Relaxed structures from a DFT study of the gas-phase oxidative addition Rh(MeCp) + HBr → RhH(MeCp)Br

They can include metastable forms and fragments. Learned potentials proposed many of the starting structures.

A free molecule (1 Br, 6 C, 8 H and 1 Rh atoms, singlet), relaxed in ωB97X-D3(BJ):
16
pbc="F F F"
Rh -0.016 0.924 1.065
Br -0.658 3.217 1.008
C 0.968 0.191 -1.843
H 0.916 -0.583 -2.626
H 0.541 1.121 -2.246
H 2.024 0.369 -1.597
C 0.209 -0.255 -0.633
C 0.74 -0.982 0.492
H 1.784 -1.251 0.644
C -0.326 -1.169 1.405
H -0.255 -1.632 2.389
C -1.563 -0.728 0.767
H -2.55 -0.742 1.23
C -1.245 -0.196 -0.475
H -1.929 0.293 -1.169
H 1.36 1.424 1.591

The reactants' complex (1 Br, 6 C, 8 H and 1 Rh atoms, triplet), relaxed in ωB97X-D3(BJ):
16
pbc="F F F"
Rh -0.376 -0.473 1.239
C -1.222 0.533 -1.851
H -1.944 -0.29 -1.965
H -1.769 1.419 -1.494
H -0.82 0.768 -2.852
C -0.118 0.16 -0.904
C 0.425 -1.155 -0.707
H 0.086 -2.06 -1.212
C 1.539 -1.055 0.188
H 2.179 -1.876 0.51
C 1.682 0.315 0.554
H 2.441 0.722 1.221
C 0.663 1.061 -0.115
H 0.514 2.139 -0.057
Br -1.116 0.329 3.505
H -2.165 -0.538 3.941
